optB86b-vdW run on PtNi3Si2 (P4mm), Al substituting for Si (next to 5 Ni and 4 Pt), 1 in 8 finished: mean density of states in a window of roughly ±0.4 eV centred on E_F = 0.225 states/eV per atom
r2SCAN-L run on Zr2SbP (No. 194) finished: mean density of states in a window of roughly ±0.4 eV centred on E_F = 0.322 states/eV per atom
LDA run on Ni3Ag3Sn2 (No. 25), neutral nickel antisite on the tin site (Ni_Sn) (site 2 of 2), cell size N_atoms = 32 finished: mean density of states in a window of roughly ±0.4 eV centred on E_F = 0.729 states/eV per atom
r2SCAN+D3(BJ) run on Nb14VPt (No. 123), neutral niobium vacancy defect (Va_Nb) (site 3 of 5), cell size N_atoms = 32 finished: mean density of states in a window of roughly ±0.4 eV centred on E_F = 0.945 states/eV per atom
HSE run on auricupride (AuCu3), titanium-on-gold substitution (Ti_Au), 1-in-8 replacement (remark: doubtful: a missing or small moment may come from starting with too little spin, or none) finished: mean density of states in a window of roughly ±0.4 eV centred on E_F = 0.285 states/eV per atom
HSE run on LiMgLa2Rh2Si4 (No. 21) finished: mean density of states in a window of roughly ±0.4 eV centred on E_F = 0.479 states/eV per atom, G_H = 54.91 GPa, Young's modulus E in the Hill approximation = 140.8 GPa, highest Γ-point phonon frequency of the simulation cell = 466.9 cm⁻¹, isotropic Poisson ratio (VRH) = 0.282, polycrystalline P-wave velocity = 5.623 km s⁻¹
TM run on YPd9In2 (No. 123), neutral yttrium antisite on the indium site (Y_In), cell size N_atoms = 24 finished: mean density of states in a window of roughly ±0.4 eV centred on E_F = 0.656 states/eV per atom
r²SCAN run on Ba3Ru2BiO9 (No. 164), neutral oxygen vacancy defect (Vac_O) (next to 2 Ru), cell size N_atoms = 30 finished: mean density of states in a window of roughly ±0.4 eV centred on E_F = 0.597 states/eV per atom
r²SCAN run on Hf5In3 (No. 193), neutral hafnium self-interstitial (Hf_i), cell size N_atoms = 32 finished: mean density of states in a window of roughly ±0.4 eV centred on E_F = 0.828 states/eV per atom
optB88-vdW run on L12 Pt3In finished: mean density of states in a window of roughly ±0.4 eV centred on E_F = 0.713 states/eV per atom
HSE run on Ba2Au4Zn3Ga (No. 115), neutral hydrogen interstitial (H_i), cell size N_atoms = 30 finished: mean density of states in a window of roughly ±0.4 eV centred on E_F = 0.371 states/eV per atom
HSE run on TiNb2Ru6Al3 (No. 12), gallium-on-aluminum substitution (Ga_Al) (site 2 of 2), 1-in-6 replacement finished: mean density of states in a window of roughly ±0.4 eV centred on E_F = 0.357 states/eV per atom
r2SCAN+SOC run on luzonite Cu3AsS4, antimony-on-sulfur substitution (Sb_S), 1-in-16 replacement finished: mean density of states in a window of roughly ±0.4 eV centred on E_F = 0.259 states/eV per atom
r2SCAN+rVV10 run on C11b Ti2Pd, niobium-on-titanium substitution (Nb_Ti), 1-in-18 replacement finished: mean density of states in a window of roughly ±0.4 eV centred on E_F = 0.707 states/eV per atom
AM05 run on Ti2Ni3Cu (No. 164), neutral copper vacancy defect (Vac_Cu), cell size N_atoms = 36 finished: mean density of states in a window of roughly ±0.4 eV centred on E_F = 0.904 states/eV per atom
r²SCAN run on Y5Ir2Sb (No. 140), lanthanum-on-yttrium substitution (La_Y) (3-fold site), 5% La-doped finished: mean density of states in a window of roughly ±0.4 eV centred on E_F = 0.805 states/eV per atom
r²SCAN run on Rh7Co (No. 225), silver-on-rhodium substitution (Ag_Rh) (next to 12 Rh), 1-in-28 replacement (remark: not the ground state) finished: mean density of states in a window of roughly ±0.4 eV centred on E_F = 1.129 states/eV per atom, spin polarization near the Fermi level = -8.61 %, highest spin moment of any atom = 2.361 μ_B
MS1 run on Y2Sc2O (P4/mmm), Lu substituting for Sc (12-fold site), 1 in 12 finished: mean density of states in a window of roughly ±0.4 eV centred on E_F = 1.014 states/eV per atom
MS-PBEl run on Ti2Mo2N3 (No. 139), neutral nitrogen vacancy defect (Vac_N) (next to 4 Mo and 2 Ti), cell size N_atoms = 35 finished: mean density of states in a window of roughly ±0.4 eV centred on E_F = 0.460 states/eV per atom
r²SCAN run on HfTi2Ni2Si3 (Pm), neutral Hf-on-Ni antisite (3-fold site), 32-atom cell finished: mean density of states in a window of roughly ±0.4 eV centred on E_F = 0.670 states/eV per atom
GGA-PBEsol run on Zr2Ti3Al (No. 190), neutral aluminum antisite on the zirconium site (Al_Zr), cell size N_atoms = 36 finished: mean density of states in a window of roughly ±0.4 eV centred on E_F = 1.207 states/eV per atom
r²SCAN run on ScCuIn (P63/mmc), neutral Cu vacancy, 36-atom cell finished: mean density of states in a window of roughly ±0.4 eV centred on E_F = 0.651 states/eV per atom
rev-vdW-DF2 run on La4GeTe3 (Cmmm), As substituting for Ge, 1 in 4 finished: mean density of states in a window of roughly ±0.4 eV centred on E_F = 0.435 states/eV per atom
r²SCAN run on Mg4La2PtPd (No. 38) finished: mean density of states in a window of roughly ±0.4 eV centred on E_F = 0.537 states/eV per atom